DFT results

NaCuC$_{2}$ (space group P4/mmm) / r²SCAN / B/G: 2.02 / v$_{l}$: 5.38 km s⁻¹ / shear wave velocity: 2.94 km s⁻¹ / average elastic wave velocity v$_{m}$: 3.28 km s⁻¹ / θ$_{D}$: 379 K / minimum lattice thermal conductivity κ$_{min}$: 0.95 W m-1 K-1
LaZn$_{3}$In (space group Cmme) / r²SCAN (remark: metallic, and in good metals electrons carry most of the heat) / B/G: 1.78 / v$_{l}$: 4.23 km s⁻¹ / shear wave velocity: 2.40 km s⁻¹ / average elastic wave velocity v$_{m}$: 2.67 km s⁻¹ / θ$_{D}$: 288 K / minimum lattice thermal conductivity κ$_{min}$: 0.66 W m-1 K-1
MgIr3In2 (space group P4/mmm) / r²SCAN (remark: metallic, and in good metals electrons carry most of the heat) / B/G: 2.13 / v$_{l}$: 4.61 km s⁻¹ / shear wave velocity: 2.48 km s⁻¹ / average elastic wave velocity v$_{m}$: 2.77 km s⁻¹ / θ$_{D}$: 326 K / minimum lattice thermal conductivity κ$_{min}$: 0.84 W m-1 K-1
Zr4Ni3Ir (space group Pmm2) / r²SCAN (remark: metallic, and in good metals electrons carry most of the heat) / B/G: 4.14 / v$_{l}$: 4.82 km s⁻¹ / shear wave velocity: 2.06 km s⁻¹ / average elastic wave velocity v$_{m}$: 2.33 km s⁻¹ / θ$_{D}$: 269 K / minimum lattice thermal conductivity κ$_{min}$: 0.75 W m-1 K-1
KCuTe (space group P6$_{3}$/mmc) / r2SCAN+rVV10 / B/G: 1.54 / v$_{l}$: 3.78 km s⁻¹ / shear wave velocity: 2.23 km s⁻¹ / average elastic wave velocity v$_{m}$: 2.47 km s⁻¹ / θ$_{D}$: 242 K / minimum lattice thermal conductivity κ$_{min}$: 0.50 W m-1 K-1
layered perovskite K$_{2}$La$_{2}$Ti$_{3}$O$_{10}$ / r²SCAN / B/G: 1.93 / v$_{l}$: 6.34 km s⁻¹ / shear wave velocity: 3.51 km s⁻¹ / average elastic wave velocity v$_{m}$: 3.91 km s⁻¹ / θ$_{D}$: 493 K / minimum lattice thermal conductivity κ$_{min}$: 1.3 W m-1 K-1
Y$_{4}$Ni$_{3}$Pt (space group Pmm2) / r²SCAN (remark: metallic, and in good metals electrons carry most of the heat) / B/G: 3.82 / v$_{l}$: 3.96 km s⁻¹ / shear wave velocity: 1.75 km s⁻¹ / average elastic wave velocity v$_{m}$: 1.97 km s⁻¹ / θ$_{D}$: 214 K / minimum lattice thermal conductivity κ$_{min}$: 0.55 W m-1 K-1
Ba$_{2}$AgGa$_{3}$ (space group Fmmm) / r²SCAN (remark: metallic, and in good metals electrons carry most of the heat) / B/G: 2.00 / v$_{l}$: 3.42 km s⁻¹ / shear wave velocity: 1.87 km s⁻¹ / average elastic wave velocity v$_{m}$: 2.09 km s⁻¹ / θ$_{D}$: 202 K / minimum lattice thermal conductivity κ$_{min}$: 0.42 W m-1 K-1